DFT (PBEsol) gives Ga2Y4O (I4/mmm) a cell volume per atom of 22.3 Å^3/atom.